According to PBE, Na₃LiF₄ (Pm3̄m, No. 221) (remark: doubtful: the cell and its end members may not have kept one structure) has an energy of mixing from LiF and NaF in the Fm-3m structure of 50.84 meV/atom.